Cu<sub>3</sub>Au(100) [Pm-3m] on a Mg<sub>2</sub>NF(001) [I4<sub>1</sub>/amd] substrate by r2SCAN+rVV10 → shortest distance across 1.97 Å, interface dipole 1.81 eV
TmMg(100) [Pm-3m] on a LaP(100) [Fm-3m] substrate by r2SCAN+rVV10 → shortest distance across 2.68 Å, interface dipole -0.244 eV